DFT results

vacancy-ordered double perovskite Cl6PbRb2 (Fm-3m, #225), in the Rb2PoCl6 lattice by HSE06 -> theoretical band gap 2.5 eV
orthorhombic Pb3S4Sn (Amm2, #38), +1.6% (001) biaxial strain by DD-RSH-CAM -> theoretical band gap 1.5 eV
rhombohedral Bi2O6PdSr (R3, #146) by r²SCAN+D3(BJ)-ATM -> theoretical band gap 1.3 eV
cubic F6MnY (Fm-3m, #225) by r2SCAN -> theoretical band gap 0.0 eV
monoclinic Hf2S6Ti (C2/m, #12) by HSE06 -> theoretical band gap 1.3 eV
orthorhombic Nb5Ni (Cmmm, #65), +1% (001) biaxial strain by HSE06 -> theoretical band gap 0.0 eV
Cs2KInCl6 (Fm-3m) by HSE06 -> theoretical band gap 5.1 eV
orthorhombic ordered Mg0.5Hg0.5Te (Pmn2_1, #31), at 1 GPa by PBEsol -> theoretical band gap 0.6 eV